Computed values

formula; system; theory; remark; F 1s core-level shift relative to F bonded to S in gas-phase SF4 (heavy-atom neighbor at 1.66 Å) [eV]
amorphous HfO2 with 6.7 OH per nm²; F atom (bonded to S, and to Hf of the surface) of intact adsorbed SF4, coverage 0.84 per nm²; HSE06 ΔSCF on r2SCAN+rVV10 geometries; "not checked against measurements; one small patch, and a learned potential made the glass"; -2.70